Simulation summary

## electron-impact ionization of SnH$_2$(C$_2$H$_4$)(g) with fragmentation (ion: SnH$_2$⁺ as weakly associated fragments, neutral: C$_2$H$_4$, outgoing electrons: 2)
ωB97M-V//ωB97X-D3(BJ) results
remark: not checked against measurements
thermochemical onset at 0 K: 8.23 eV

## the gas-phase ion-pair formation e⁻ + GeMe2Br → GeMeBr⁺ + CH3⁻ + e⁻
ωB97M-V//ωB97X-D3(BJ) results
remark: not checked against measurements
thermochemical onset at 0 K: 10.28 eV